DFT results

According to HSE06 hybrid DFT, a (100)-oriented surface of PtZn3 (I4/mmm, tetragonal) (film 9.5 angstroms in thickness) (remark: doubtful: it includes the strain energy of another functional's geometry) has a γ_surf of 1.2 J m-2.
According to HSE06 hybrid DFT, a (100)-oriented surface of RbCrI3 (C2/m, monoclinic) (film 20.4 angstroms in thickness) has a γ_surf of 0.1 J m-2.
At the r2SCAN meta-GGA level, the (010) surface of LiAuP2 (C2/m) (4.8 Å film) shows a γ_surf of 0.5 J m-2.
At the N12 level, the (001) surface of Fe8Al2Si (C2/m) (5.3 Å film) (remark: doubtful: it includes the strain energy of another functional's geometry) shows a γ_surf of 2.9 J m-2.
According to PET-OMat-S (machine-learned potential), a (110)-oriented surface of CsKAgSb (Ama2, orthorhombic) (film 10.2 angstroms in thickness) has a γ_surf of 0.3 J m-2.
According to DFT-LDA, a (11-20)-oriented surface of Ti2NAs (R3m, rhombohedral) (film 7.8 angstroms in thickness) (remark: doubtful: it includes the strain energy of another functional's geometry) has a γ_surf of 2.3 J m-2.
At the HSE06 hybrid DFT level, the (001) surface of LaZr8 (I4/mmm) (6.8 Å film) (remark: doubtful: it includes the strain energy of another functional's geometry) shows a γ_surf of 1.4 J m-2.
According to DFT-LDA, the (10-10) surface of Sc6ZnTe2 (P-62m) (6.7 Å film) (remark: doubtful: it includes the strain energy of another functional's geometry) has a γ_surf of 1.1 J m-2.
According to HSE06 hybrid DFT, a (010)-oriented surface of Sb4Se3Te3 (Immm, orthorhombic) (film 9.1 angstroms in thickness) (remark: doubtful: it includes the strain energy of another functional's geometry) has a γ_surf of 0.1 J m-2.
At the DFT (PBEsol) level, a (11-20)-oriented surface of CaAl2Si2-type BaMg2As2 (film 6.7 angstroms in thickness) shows a γ_surf of 0.8 J m-2.
According to DFT (PBEsol), a (010)-oriented surface of Ba2SrSn2Sb4 (C2/m, monoclinic) (film 10.7 angstroms in thickness) has a γ_surf of 0.5 J m-2.
According to DFT (PBEsol), the (010) surface of Sc2RhGeSi (C2/m) (8.0 Å film) has a γ_surf of 2.1 J m-2.
According to HSE06 hybrid DFT, a (110)-oriented surface of Ti3TaRu4 (P4/mmm, tetragonal) (film 10.9 angstroms in thickness) (remark: doubtful: it includes the strain energy of another functional's geometry) has a γ_surf of 2.8 J m-2.
According to DFT (PBEsol), a (11-20)-oriented surface of KLiTlSb (R3m, rhombohedral) (film 9.4 angstroms in thickness) has a γ_surf of 0.4 J m-2.
According to r2SCAN meta-GGA, a (11-20)-oriented surface of CsAuF6 (R-3m, rhombohedral) (film 4.0 angstroms in thickness) has a γ_surf of 0.1 J m-2.
According to r2SCAN meta-GGA, a (10-10)-oriented surface of La3In2Ga (P-3m1, trigonal) (film 9.4 angstroms in thickness) has a γ_surf of 0.9 J m-2.
According to MACE-MPA-0 (machine-learned potential), a (10-10)-oriented surface of Mn2AlO6 (P-31m, trigonal) (film 4.1 angstroms in thickness) has a γ_surf of 1.9 J m-2.
At the r²SCAN+SOC level, the (110) surface of Ba4CaAg (P4/mmm) (11.6 Å film) (remark: doubtful: it includes the strain energy of another functional's geometry) shows a γ_surf of 0.4 J m-2.
According to PET-MAD-S 1.6 (machine-learned potential), a (101)-oriented surface of Ta3IrRh2 (P4/mmm, tetragonal) (film 11.0 angstroms in thickness) has a γ_surf of 2.8 J m-2.
At the HSE06 hybrid DFT level, a (010)-oriented surface of Sr5AgO6 (C2/m, monoclinic) (film 15.8 angstroms in thickness) (remark: doubtful: it includes the strain energy of another functional's geometry) shows a γ_surf of 0.9 J m-2.
At the r²SCAN+rVV10 level, a (010)-oriented surface of Fe3CoNi6 (P21/m, monoclinic) (film 6.0 angstroms in thickness) (remark: doubtful: it includes the strain energy of another functional's geometry) shows a γ_surf of 2.5 J m-2.
According to TM, the (001) surface of AgAl (Pmmn) (9.4 Å film) (remark: doubtful: it includes the strain energy of another functional's geometry) has a γ_surf of 1.8 J m-2.
According to PET-OMAD-S (machine-learned potential), a (100)-oriented surface of GaAl4As5 (I-4m2, tetragonal) (film 4.0 angstroms in thickness) has a γ_surf of 0.6 J m-2.
At the HSE06 hybrid DFT level, the (001) surface of AgAl6 (I4/mmm) (13.7 Å film) (remark: doubtful: it includes the strain energy of another functional's geometry) shows a γ_surf of 1.2 J m-2.
At the optB88-vdW level, a (110)-oriented surface of Sr2ZnPAs (Cmc21, orthorhombic) (film 16.3 angstroms in thickness) (remark: doubtful: it includes the strain energy of another functional's geometry) shows a γ_surf of 1.0 J m-2.
According to OFR2, a (001)-oriented surface of Au5Sn4 (I4/m, tetragonal) (film 8.1 angstroms in thickness) (remark: doubtful: it includes the strain energy of another functional's geometry) has a γ_surf of 0.5 J m-2.
At the r2SCAN meta-GGA level, a (100)-oriented surface of Sr4PbSe5 (I4/m, tetragonal) (film 4.9 angstroms in thickness) shows a γ_surf of 0.6 J m-2.
At the PET-OMAD-S (machine-learned potential) level, the (100) surface of CdHg2SSe2 (Cmc21) (6.4 Å film) shows a γ_surf of 0.2 J m-2.
According to HSE06 hybrid DFT, a (11-20)-oriented surface of Ti4InGeC2 (P-6m2, hexagonal) (film 6.2 angstroms in thickness) (remark: doubtful: it includes the strain energy of another functional's geometry) has a γ_surf of 2.4 J m-2.
At the r2SCAN meta-GGA level, a (110)-oriented surface of Cs2Ga2As2O (C2/m, monoclinic) (film 7.6 angstroms in thickness) shows a γ_surf of 0.3 J m-2.
According to mBEEF, a (11-20)-oriented surface of Ga3AlP3Sb (R3m, rhombohedral) (film 9.9 angstroms in thickness) (remark: doubtful: it includes the strain energy of another functional's geometry) has a γ_surf of 0.6 J m-2.
At the r2SCAN meta-GGA level, a (110)-oriented surface of Ni3AgAl4 (P4/mmm, tetragonal) (film 4.1 angstroms in thickness) shows a γ_surf of 1.6 J m-2.